Computed values

single Mo adatom on Cu(111) with 0.25 ML W substituted into the top layer by RPBE (remark: the same calculation in r2SCAN+rVV10 missed its lab check on metal adatoms; a lower site may have been missed; the adatom is metastable, as it's lower once it enters or rearranges the surface; functionals disagree on its spin; the added element's arrangement is assumed) -> adsorption energy relative to the free atom (negative = bound) -3.994 eV
single Zn atom adsorbed on Ni(111) by RPBE (remark: the same calculation in r2SCAN+rVV10 missed its lab check on metal adatoms) -> adsorption energy relative to the free atom (negative = bound) -1.098 eV
single Mo atom adsorbed on Nb(110) by DFT (PBEsol) (remark: the same calculation in r2SCAN+rVV10 missed its lab check on metal adatoms) -> adsorption energy relative to the free atom (negative = bound) -5.394 eV
individual molybdenum adatom on a two-monolayer pseudomorphic niobium film on Ta(110) by RPBE (remark: the same calculation in r2SCAN+rVV10 missed its lab check on metal adatoms; the added element's arrangement is assumed) -> adsorption energy relative to the free atom (negative = bound) -4.196 eV
Co monomer on Co(0001) by r2SCAN+rVV10 (remark: this method missed its lab check on metal adatoms) -> adsorption energy relative to the free atom (negative = bound) -3.978 eV
single Cu atom adsorbed on Mo(110) by r2SCAN+rVV10 (remark: this method missed its lab check on metal adatoms) -> adsorption energy relative to the free atom (negative = bound) -3.744 eV
single Cu adatom on W(110) with 0.25 ML Ag substituted into the top layer by DFT (PBEsol) (remark: the same calculation in r2SCAN+rVV10 missed its lab check on metal adatoms; the added element's arrangement is assumed) -> adsorption energy relative to the free atom (negative = bound) -3.960 eV
Ir adatom on Ir(1 ML)/Ru(0001), pseudomorphic by RPBE (remark: the same calculation in r2SCAN+rVV10 missed its lab check on metal adatoms; the added element's arrangement is assumed) -> adsorption energy relative to the free atom (negative = bound) -4.725 eV